DFT results

When AgMg₂GaSe₄ (silver magnesium gallium selenide) (Pmn2₁, no. 31) is calculated with r2SCAN, the E_f is -1.00 eV per atom.
We ran r2SCAN on Mg3V2O8 (Cmce) and found that its E_f is -2.86 eV per atom.
We ran r2SCAN on Ca₂HfO₄ (calcium hafnium oxide) (P4₂/ncm, no. 138) and found that its E_f is -3.46 eV per atom.
We ran r2SCAN on Ta₄SiB (P4/mcc, no. 124) and found that its E_f is -0.64 eV per atom.
We ran r2SCAN on Sr₃ZnTa₂O₉ (strontium zinc tantalum oxide) (P-3m1, no. 164) and found that its E_f is -3.10 eV per atom.
When Hf₄BN₃ (R-3m, no. 166) is calculated with r2SCAN, the E_f is -1.62 eV per atom.
We ran HSE06 on Ag₂BeSnSe₄ (silver beryllium tin selenide) (I-42m, no. 121) and found that its E_f is -0.44 eV per atom.
When ullmannite-type IrSbSe is calculated with r²SCAN+D4, the E_f is -0.56 eV per atom.